DFT results

cubic NiSrH$_3$ (Pm$\bar{3}$m) by r2SCAN meta-GGA -> net moment 0.0 μB/atom
monoclinic Na$_3$LuSi$_2$O$_8$H$_2$ (C2/c) by r2SCAN meta-GGA -> net moment 0.0 μB/atom
ZnAl2S4 (R3m) by r2SCAN+rVV10 -> net moment 0.0 μB/atom
LiN2 (I4/mmm) by DFT (PBE) -> net moment 0.0 μB/atom
orthorhombic Al$_3$WB$_8$ (Fmmm) by r2SCAN meta-GGA -> net moment 0.0 μB/atom
tetragonal RhLaSi$_2$B (I4mm) by r2SCAN meta-GGA -> net moment 0.0 μB/atom
hexagonal YBr$_3$ (P6$_3$/mmc) by r2SCAN+rVV10 -> net moment 0.0 μB/atom
trigonal Cu$_2$SrKP$_2$ (P$\bar{3}$m1) by r2SCAN+rVV10 -> net moment 0.0 μB/atom